Simulation summary

copper tantalum oxide (Cu2Ta4O11) in C2/c by DFT (r2SCAN) -> theoretical energy gap 1.5 eV
intermetallic Ba3Au4Ga4 in Immm by Eliashberg theory (on r2SCAN's linear response, with PBEsol's spin-orbit correction) -> clean-limit coherence length (r2SCAN, with any SOC correction) 131 nm, product λ⟨ω²⟩ of EPC constant and mean square phonon frequency in r2SCAN, with any SOC correction 65 meV², r2SCAN logarithmically averaged phonon energy ħω_log, with the spin-orbit coupling correction if any 6.0 meV
intermetallic RbSnBi (010) in C2221 by DFT (r2SCAN) -> surface energy σ 0.2 J/m²
Ge9Si in I-4m2 by DFT (r2SCAN) -> average volume per atom 23 Å^3/atom
intermetallic TaWCuAl5 in Pmm2 by DFT (r2SCAN) -> average volume per atom 15 Å^3/atom
BaTe2O4F2·H2O in C2/c by DD-r2SCANH with spin-orbit coupling -> difference between the lowest direct and fundamental band gaps (E_dir − E_g) in DD-r2SCANH 0.00 eV
lead terbium fluoride (PbTbF5) in P3m1 by at 0 K, r2SCAN -> largest clamped electro-optic coefficient 3.10 pm/V, maximum clamped n³r/ε (ε along the applied field) 0.68 pm/V, constant-strain EO figure of merit n³r in the most favorable direction 14.8 pm/V
GeP2Se2Zn3 in P-4m2 by r2SCAN+rVV10 -> orientationally averaged coefficient of linear thermal expansion α_L at 300 K from fully quasiharmonic r²SCAN calculations 6.7 ×10⁻⁶ K⁻¹, fraction of the positive contribution to thermal expansion canceled by modes with negative Grüneisen parameters at 300 K (r2SCAN) 14 %, lowest principal thermal expansivity at 300 K from r²SCAN 6.0 ×10⁻⁶ K⁻¹, maximum coefficient of linear thermal expansion in any direction at 300 K (r2SCAN) 7.5 ×10⁻⁶ K⁻¹
sodium magnesium aluminum arsenide (Na4MgAlAs3) in P21/c by DFT (r2SCAN) -> ΔH_f -0.7 eV atom⁻¹
arsenopyrite-type AsOsS, temperature: 300 by Boltzmann equation in the hybrid HSE06 -> HSE06-BTE ⟨κ_l⟩ at 300 K 48.01 W/(m·K), smallest eigenvalue of κ_lat (HSE06, phonon BTE, T = 300 K) 43.00 W/(m·K), anisotropy factor κ_lat(max)/κ_lat(min) at T = 300 K from the BTE with the HSE06 hybrid functional 1.29, average phonon linewidth as a percentage of frequency at 300 K from a BTE calculation at the HSE06 level 0.26 %, proportion of lattice thermal conductivity due to interband phonon tunnelling at 300 K (Boltzmann transport, HSE06) 0.20 %
lithium boride (Li2B) in R3m by r2SCAN+rVV10 -> average volume per atom 14 Å^3/atom
vanadium tungsten sulfide (V3WS6) in P6322 by r2SCAN+rVV10 -> ΔH_f -1.1 eV atom⁻¹
Au2PdSe4Si in Ibam, temperature: 900, bands: hse06, carriers: holes, doping: 19 by AMSET without the carriers' screening of phonons (r2SCAN's bands fitted to HSE06's, with spin-orbit coupling) -> polar optical phonon (POP) fraction of intrinsic hole scattering at 900 K 69 %, polar optical phonon scattering rate of holes in the pure crystal at 900 K 76.5 per ps, Seebeck coefficient calculated with AMSET at 900 K and a hole concentration of 10¹⁹ cm⁻³ 388 μV K⁻¹
cuprous ferrite in I-4m2 by r2SCAN+U -> theoretical Kane energy E_P of the lowest direct interband transition 0.09 eV, theoretical absorption onset relative to the band gap 0.11 eV, birefringence at a wavelength of 589 nm 0.483, n at 589 nm 2.89
chromium tantalate in P2/c by r2SCAN+U -> density 7.69 g/cm^3, energy above the lowest-energy combination of other phases -26 meV per atom
C5Cl4Hf7 in P-3m1 by r2SCAN, from the optical spectrum -> Drude plasma frequency 2.60 eV